Calculated properties

Compound & Case & Theory & Remark & Quadrupole coupling C_Q of ⁷¹Ga [MHz] & Field-gradient asymmetry η \\
\hline
amorphous InGaZnO4 & Ga atom (bonded to 4 O; 3.12 Å from the defect) at an O vacancy holding two H (charge 0; as two H on metals; the missing O was bonded to 3 In and 1 Zn; nearest metals Zn at 1.9 Å, In at 2.2 Å, In at 2.2 Å, In at 2.3 Å and Zn at 3.0 Å) & DFT-r2SCAN & such values missed their lab check; a learned potential made the glass & 9.2 & 0.41 \\